{"compound": "alpha-Al2O3", "system": "Si-for-Al substitution adjacent to the O vacancy (Si_Al–V_O), charge 0, spin 1/2, about C1 symmetry, nucleus: O with 4 Al at 1.83 to 2.02 Å, 4.35 Å from the atom with the most spin", "method": "r²SCAN on HSE06 geometries", "remark": "this charge is never the stable one; in a test radical the isotropic part was over 25% off the all-electron value", "isotropic part of the ¹⁷O hyperfine tensor [MHz]": -90.1, "¹⁷O anisotropic hfi parameter (A∥ − a)/2 [MHz]": -7.95}